Simulation summary

RuCl2(CO)2* → RuCl2(CO)* + CO* on Ru(0001) precovered with 5.9 N atoms/nm², cell cross-section 1.02 nm^2; RPBE//rev-vdW-DF2 (remark: the barrier may be too high, as the path starts above the reactants' lowest state; the saddle has no imaginary mode on a rigid slab); activation energy from the adsorbed reactant 1.50 eV; transition-state destabilisation relative to the clean surface, both energies referenced to the gas (positive = less stable) 2.34 eV
amorphous SiO2 surface at a coverage of 4.1 OH per nm², S atom (in a molecule with no bond to the surface; bonded to H and C; accepting an H bond from O, donating an H bond to O) of intact adsorbed PhSH, coverage = 0.69/nm2; r²SCAN ΔSCF on r²SCAN+rVV10 geometries (remark: not checked against measurements; one small patch, and a learned potential made the glass; the surface is metastable, as it has a lower form); core-level S 2p3/2 binding-energy shift (relative to S bonded to H and C in gaseous PhSH) -0.32 eV; initial-state part of the S 2p3/2 shift (relative to S bonded to H and C in gaseous PhSH) 0.45 eV; final-state (screening) part of the S 2p3/2 shift (relative to S bonded to H and C in gaseous PhSH) -0.77 eV
diamond cubic elemental silicon in Fd-3m, Hf_i, charge +2, spin 1, about C3v symmetry, nucleus: Si with 4 Si at 2.34 to 2.45 Å and 1 Hf at 2.85 Å, 2.85 Å from the atom with the most spin, mean of 3 alike; DD-PBE0 on HSE06 geometries (remark: the ground state is unsure); net spin within the atom's Voronoi cell 0.118 electrons
indium gallium zinc oxide in P2/m, Zn_Ga, Ga and Zn ordered in rows, charge 0, spin 1/2, about Cs symmetry, nucleus: O with 1 Zn at 2.00 Å and 3 In at 2.16 to 2.17 Å, 2.89 Å from the atom with the most spin, mean of 2 alike; HSE (remark: the sign means little, as η is near 1); electric quadrupole interaction constant eQV_zz/h of O-17 -0.55 MHz; electric field gradient asymmetry parameter 0.93
monoclinic hafnium dioxide in P2_1/c, N_O, oxygen site having 4 hafnium neighbours, mean distance 2.20 Å, excess of spin-up over spin-down worth 1 μB at charge 0 and 0 μB at charge -1, charge 0 relaxed to a metastable form; HSE (remark: one charge is never the lowest (negative U); such values missed their lab check); PL FWHM (0 K, electron capture, initial charge 0) 0.54 eV
gaseous Ir(CO)(N2)⁺, triplet, cation of: carbonyl(dinitrogen)iridium; r²SCAN-D4//ωB97X-D3(BJ) (remark: the singlet is spin-contaminated, so the true gap is probably about twice this); electronic energy of the singlet state with respect to the triplet state 0.23 eV
a-Si3N4 with an areal density of 4.3 per nm² for NH2 and 4.3 per nm² for NH, reaction N-H* + MoO2Cl2 → N-MoO2Cl* + HCl at a full inhibitor layer of butyltrihydroxysilane (bound by Si(nBu)(OH)3 + NH2* → SiC4H11O3* + NH3; 3.4 per nm²), less one molecule per cell,, 1.16 nm² slab cell, gas phase at 10 Pa; transition-state theory on rev-vdW-DF2//r²SCAN+rVV10 (remark: not checked against measurements; an unconfirmed saddle; its edge-sharing tetrahedra may be unusually reactive; one patch of a glass that a learned potential made; the reference layer relaxed to a lower form; the slab has a lower form; with estimated vibrations); Arrhenius activation energy of the reaction from the adsorbed state at 400 °C 0.30 eV; log10(k/s⁻¹) from the adsorbed state at 400 °C 11.0; log10 of the reaction probability per surface collision at 400 °C -2.2
aqueous half-reaction [VO2Cl2(OH)]²⁻ + H⁺ + e⁻ ⇌ [VOCl2(OH)2]²⁻; ωB97M-V/C-PCM//B3LYP-D4 with no outer waters (remark: the same calculation in ωB97M-V/SMD missed its lab check); standard electrode potential relative to the standard hydrogen electrode (SHE) 0.98 V
decomposition step of surface-bound cyclic CH2CH2CH2CH2CH2 to cyclic CH2CH2CH2CH2CH plus adsorbed H on Mo(110); r²SCAN+rVV10//rev-vdW-DF2 (remark: the same calculation in rev-vdW-DF2 missed its lab check); activation energy from the adsorbed reactant 0.56 eV; transition-state energy relative to the gas-phase reactant -0.10 eV
gas-phase abstraction Ru(C6H6)(chd) + Cl → Ru(cyclo[CH2CHCHCHCHCH])(C6H6) + HCl, chd: 1,3-cyclohexadiene; ωB97M-V//ωB97X-D3(BJ) (remark: this method missed its lab check on activation energies; the saddle lies below the separated products); 298 K activation enthalpy for the doublet channel measured from the separated-reactant asymptote -81.6 kJ mol⁻¹
W(110) (clean surface), N atom (bonded to 2 C, and to 2 W of the surface) of intact adsorbed imidazole, coverage = 0.88/nm2; r²SCAN+rVV10; d_min(N–C) 1.43 Å; length of the longest nitrogen–carbon bond 1.46 Å; shortest N(adsorbate)–W(surface) bond length 2.14 Å; maximum bond length r_max(N–W_surf) 2.27 Å; perpendicular height above the outermost heavy atom of the adsorbate-free substrate 1.7 Å
the asymmetric 52.2° grain boundary (3 -4 0)/(2 -11 10) (Σ75) in CsCl-type IrAl; r²SCAN; distance from the center of the largest interstitial hole to the nearest nucleus 2.19 Å
unmodified cobalt (0001), ordered monolayer of the phosphonic acid C12H27O3P (R-PO(OH)2 → RPO3H* + ½ H2, R = dodecyl); r²SCAN+rVV10 on rev-vdW-DF2 geometries (remark: not checked against measurements; a small difference, which magnifies errors); ΔE per added molecule (3.17 → 3.81 molecules/nm², ΔE < 0 favorable) -3.4 eV; ΔE per added molecule (3.81 → 4.76 molecules/nm², ΔE < 0 favorable) -2.3 eV
bare Cu(111), bis(cyclopentadienyl)ruthenium adsorbed on a full inhibitor layer of acetylacetone (enol) (bound by Hacac → C5H7O2* + ½ H2; 2.7 per nm²), less one molecule per cell,, 1.48 nm² cell; transition-state theory on r²SCAN+rVV10 (remark: not checked against measurements; with estimated vibrations); Arrhenius activation energy for molecular desorption (250 °C) 0.91 eV; log10 of the pre-exponential factor for molecular desorption in s⁻¹ at 250 °C 16.3; decadic logarithm of the molecular desorption rate constant in s⁻¹ at 150 °C 5.5; decadic logarithm of the molecular desorption rate constant in s⁻¹ at 250 °C 7.6; decadic logarithm of the molecular desorption rate constant in s⁻¹ at 350 °C 9.0
TiN(111) surface with a full O monolayer at bulk-continuation N sites, one in three O present as O-H, reaction O-H* + MoO2Cl2 → O-MoO2Cl* + HCl at a full inhibitor layer of trimethoxy(propyl)silane (bound by Si(nPr)(OMe)3 + H* → SiC5H13O2* + CH4O; 1.8 per nm²), simulation cell cross-section 1.62 nm²; rev-vdW-DF2//r²SCAN+rVV10 (remark: not checked against measurements; other bonds change too); reaction energy including product desorption, relative to the separated reactants 0.13 eV